| formula | space group | case | functional | remark | ordinary weak-field Hall coefficient at 295 K (negative if electron-like) (field along a) [×10⁻¹⁰ m³/C] | ordinary weak-field Hall coefficient at 295 K (negative if electron-like) (field along b) [×10⁻¹⁰ m³/C] | ordinary weak-field Hall coefficient at 295 K (negative if electron-like) (field along c) [×10⁻¹⁰ m³/C] | ordinary weak-field Hall coefficient at 295 K (negative if electron-like) (averaged over directions) [×10⁻¹⁰ m³/C] |
|---|---|---|---|---|---|---|---|---|
| HfWSi | Pnma | r2SCAN structure, axes b < a < c | HSE06 + Boltzmann transport with a constant relaxation time | the same calculation in r2SCAN missed its lab check on Hall coefficients for a constant mean free path; a component's sign depends on the scattering that is assumed | -1.39 | -6.93 | 1.48 | -2.28 |